First-principles data

| crystal | symmetry | case | method | surface formation energy [J/m2] |
|---|---|---|---|---|
| Ni5B2 | C2/c | (30-1) slab, non-spin-polarized | r2SCAN meta-GGA | 2.68 |
| AlCd2AgO4 | I-42m | (110) slab | r2SCAN meta-GGA | 1.18 |
| AlMn2CrB4 | Pmmm | (111) slab | r2SCAN meta-GGA | 2.10 |
| magnesium metagermanate ilmenite | - | (0001) slab | r2SCAN+U | 1.14 |
| Lu17Al6VO36 | P1 | (001) surface | r2SCAN meta-GGA | 1.51 |
| CdNaGeAs2 | P-1 | (100) slab | r2SCAN meta-GGA | 0.27 |
| Zr8N5 | C2/m | (311) slab | r2SCAN meta-GGA | 2.22 |
| Y3GaO | Pnma | (101) surface | r2SCAN+rVV10 | 1.26 |
| Y8Sc7MoO24 | P-1 | (1-10) surface | r2SCAN meta-GGA | 1.48 |
| ZrSi2-type hafnium disilicide | - | (001) slab | r2SCAN meta-GGA | 1.51 |
| ZrTeS | P2_1/m | (001) slab | r2SCAN+rVV10 | 0.13 |
| Zn2PtTi | F-43m | (211) slab | r2SCAN meta-GGA | 1.74 |